| crystal | space group | method | result |
|---|---|---|---|
| Y6IrSb2 | P-62m | r²SCAN+rVV10 | magnetic moment on the iridium atom 0.11 μB |
| Nb2FeB2 | Immm | r2SCAN | magnetic moment on the iron atom 2.09 μB |
| CaUF6 | Fm-3m | r²SCAN+U | magnetic moment on the uranium atom 1.67 μB |
| K2UCl6 | P-1 | r²SCAN+U | magnetic moment on the uranium atom 1.88 μB |
| CsCo2MnBr8 | R-3 | r²SCAN+U+rVV10 | magnetic moment on the cobalt atom 2.61 μB; magnetic moment on the manganese atom -4.34 μB |
| rhombohedral Y2Co17 | - | r2SCAN | magnetic moment on the yttrium atom -0.27 μB |
| InAl2CrS6 | C2/c | r2SCAN | magnetic moment on the chromium atom 2.78 μB |
| YSc2AuN | P4/mmm | r2SCAN | magnetic moment on the yttrium atom 0.07 μB; magnetic moment on the scandium atom 0.12 μB; magnetic moment on the gold atom 0.06 μB |
| CuFeF6 | R-3 | r²SCAN+U | magnetic moment on the copper atom -1.20 μB; magnetic moment on the iron atom 4.02 μB |
| VFeNiRu | Pmmm | r2SCAN | magnetic moment on the vanadium atom -1.11 μB; magnetic moment on the iron atom 2.85 μB; magnetic moment on the nickel atom 0.35 μB; magnetic moment on the ruthenium atom 0.64 μB |
| SrZnF6 | P-1 | r2SCAN | magnetic moment on the zinc atom 0.07 μB |
| Mn3C | Cmcm | r2SCAN | magnetic moment on the carbon atom -0.09 μB |
| NiW3(PO4)6 | P1 | r²SCAN+U | magnetic moment on the nickel atom 1.76 μB |
| Rb2KEuI6 | C2/m | r²SCAN+rVV10 | magnetic moment on the europium atom 6.44 μB |
| EuInF6 | Fm-3m | r2SCAN | magnetic moment on the europium atom 5.87 μB |
| AgCoI4 | I-4 | r²SCAN+U+rVV10 | magnetic moment on the silver atom -0.07 μB; magnetic moment on the cobalt atom 2.51 μB; magnetic moment on the iodine atom -0.06 μB |